First-principles data

At the DFT (PBEsol) level, ordered Ta0.5Nb0.5N (#44) (+3% biaxial strain parallel to (001), zero out-of-plane strain) shows an energy relative to the unstrained cell of 49.56 meV/atom and a mean in-plane stress, positive in tension of 23.78 GPa.

According to GFN1-xTB (tight binding), ordered Si0.5Ge0.25Sn0.25 (#156) (uniaxial strain ε = +3% along [11-20]) has an energy relative to the unstrained cell of 5.232 meV/atom and a uniaxial stress, positive in tension of 2.190 GPa.

At the MACE-MPA-0 (machine-learned potential) level, Hf4SnGeSi2O16 (P-4m2) (+1.6% uniaxial strain along [001], other dimensions held) shows an energy relative to the unstrained cell of 3.722 meV/atom and a uniaxial stress, positive in tension of 6.037 GPa.

According to optB86b-vdW, AgCuTa2O6 (#155) (uniaxial strain ε = +0.5% along [0001]) (remark: doubtful: it includes the strain energy of another functional's geometry) has an energy relative to the unstrained cell of 0.093 meV/atom.

At the rev-vdW-DF2 level, Mo2SeTe3 (P3m1) (-1% biaxial strain in the (0001) plane) shows an energy relative to the unstrained cell of 2.641 meV/atom and a mean in-plane stress, positive in tension of -1.718 GPa.

According to SevenNet-l3i5 (machine-learned potential), GdRuNiSi2 (#119) (uniaxial strain ε = +2.25% along [001]) has an energy relative to the unstrained cell of 3.011 meV/atom and a uniaxial stress, positive in tension of 2.633 GPa.

According to MACE-MPA-0 (machine-learned potential), Pb2ZrTiO6 (Pmm2) (-0.5% biaxial strain in the (001) plane) (remark: doubtful: it relaxed to a cell whose proportions differ from the given one's by over 8%) has an energy relative to the unstrained cell of 0.137 meV/atom and a mean in-plane stress, positive in tension of -0.296 GPa.

According to DFT (PBEsol), Mg3ZnO4 (Pm-3m) (+2.25% shear strain between [001] and [110]) has an energy relative to the unstrained cell of 1.906 meV/atom and a shear stress of 2.885 GPa.

At the MACE-MPA-0 (machine-learned potential) level, titanium dioxide(B) (#12) (biaxial ε_∥ = -1.2%, (010) plane) shows an energy relative to the unstrained cell of 2.895 meV/atom and a mean in-plane stress, positive in tension of -3.199 GPa.

According to GFN1-xTB (tight binding), In5AlN6 (#156) (+1.5% biaxial strain parallel to (0001), zero out-of-plane strain) has an energy relative to the unstrained cell of 4.029 meV/atom and a mean in-plane stress, positive in tension of 2.513 GPa.

According to DFT (PBEsol), γ-TaNO (uniaxial strain ε = +2.25% along [010]) has an energy relative to the unstrained cell of 6.309 meV/atom and a uniaxial stress, positive in tension of 6.886 GPa.

At the DFT (PBE) level, LiF (Fm-3m) (+0.5% uniaxial strain along [001]) shows an energy relative to the unstrained cell of 0.017 meV/atom and a uniaxial stress, positive in tension of 0.425 GPa.

At the PET-OMat-S+D3(BJ) (machine-learned potential) level, ordered Hf0.75Zr0.25Se2 (#12) (biaxial ε_∥ = -2%, (100) plane) shows an energy relative to the unstrained cell of 8.548 meV/atom and a mean in-plane stress, positive in tension of -2.791 GPa.

According to MACE-MPA-0 (machine-learned potential), ordered Sn0.2Si0.8C (#156) (+1.5% biaxial strain parallel to (0001), zero out-of-plane strain) has an energy relative to the unstrained cell of 7.500 meV/atom and a mean in-plane stress, positive in tension of 6.613 GPa.

According to PET-MAD-S 1.6 (machine-learned potential), cubic barium calcium tungstate (biaxial ε_∥ = -1.6%, (001) plane) has an energy relative to the unstrained cell of 7.043 meV/atom and a mean in-plane stress, positive in tension of -4.887 GPa.

At the MACE-MPA-0 (machine-learned potential) level, GeSi3C3Sn (#156) (ε = +1% along [1-100], all other strain components zero) (remark: doubtful: it relaxed to a cell whose proportions differ from the given one's by over 8%) shows an energy relative to the unstrained cell of 0.789 meV/atom and a uniaxial stress, positive in tension of 1.769 GPa.

According to PET-MAD-S 1.6+D3(BJ) (machine-learned potential), tungsten disulfide (#194) (uniaxial strain ε = +3% along [11-20]) has an energy relative to the unstrained cell of 11.68 meV/atom and a uniaxial stress, positive in tension of 6.795 GPa.

According to rev-vdW-DF2, GeBiSb3Te7 (#156) (ε = -2.4% along [1-100], all other strain components zero) has an energy relative to the unstrained cell of 5.296 meV/atom and a uniaxial stress, positive in tension of -2.100 GPa.

At the DFT (PBEsol) level, tetragonal zirconia (uniaxial strain ε = +2.4% along [001]) shows an energy relative to the unstrained cell of 5.098 meV/atom and a uniaxial stress, positive in tension of 6.369 GPa.

According to SevenNet-l3i5 (machine-learned potential), ordered GaP0.25As0.75 (#38) (uniaxial strain ε = +1.2% along [100]) has an energy relative to the unstrained cell of 0.878 meV/atom and a uniaxial stress, positive in tension of 1.028 GPa.

According to DFT (LDA), tellurium (#221) (biaxial ε_∥ = +2%, (001) plane) (remark: doubtful) has an energy relative to the unstrained cell of 8.770 meV/atom.

According to DFT (PBE), ordered Hg0.5Zn0.5S0.75Se0.25 (#156) (biaxial ε_∥ = +2.4%, (11-20) plane) has an energy relative to the unstrained cell of 7.541 meV/atom and a mean in-plane stress, positive in tension of 2.148 GPa.

According to MACE-MPA-0+D3(BJ) (machine-learned potential), Ga4AsSb3 (R3m) (+4.5% biaxial strain in the (0001) plane) has an energy relative to the unstrained cell of 37.13 meV/atom and a mean in-plane stress, positive in tension of 4.541 GPa.

At the DFT (LDA) level, silica (#182) (biaxial ε_∥ = +2.4%, (10-10) plane) shows an energy relative to the unstrained cell of 9.291 meV/atom and a mean in-plane stress, positive in tension of 4.137 GPa.

According to PET-OMAD-S (machine-learned potential), NiAs-type titanium monosulfide (biaxial ε_∥ = +0.75%, (0001) plane) has an energy relative to the unstrained cell of 0.996 meV/atom and a mean in-plane stress, positive in tension of 1.457 GPa.

At the SevenNet-0 (machine-learned potential) level, CsSnClI2 (#47) (biaxial ε_∥ = +0.5%, (001) plane) shows an energy relative to the unstrained cell of 0.180 meV/atom and a mean in-plane stress, positive in tension of 0.129 GPa.

According to DFT (PBEsol), NaCl-type barium sulfide (uniaxial strain ε = +2% along [110]) has an energy relative to the unstrained cell of 2.070 meV/atom and a uniaxial stress, positive in tension of 1.114 GPa.

At the PET-MAD-S 1.6 (machine-learned potential) level, HfTiO4 (I-4m2) (+0.75% biaxial strain in the (001) plane) shows an energy relative to the unstrained cell of 1.234 meV/atom and a mean in-plane stress, positive in tension of 2.084 GPa.

According to SevenNet-l3i5 (machine-learned potential), WGeSi (#107) (biaxial ε_∥ = +1.5%, (001) plane) has an energy relative to the unstrained cell of 9.570 meV/atom and a mean in-plane stress, positive in tension of 6.801 GPa.

At the DFT (PBEsol) level, a 2D sheet of ordered Hf0.5Ti0.5S3 (isotropic in-plane strain of -2%) shows an energy relative to the unstrained cell of 8.576 meV/atom and a mean in-plane stress, positive in tension of -3.019 N/m.

At the DFT (PBEsol) level, NaCl-type lithium hydride (+2% biaxial strain parallel to (001), zero out-of-plane strain) shows an energy relative to the unstrained cell of 1.883 meV/atom and a mean in-plane stress, positive in tension of 1.819 GPa.

According to MACE-MPA-0 (machine-learned potential), Al2PSb (R3m) (-0.5% biaxial strain in the (0001) plane) has an energy relative to the unstrained cell of 0.513 meV/atom and a mean in-plane stress, positive in tension of -0.665 GPa.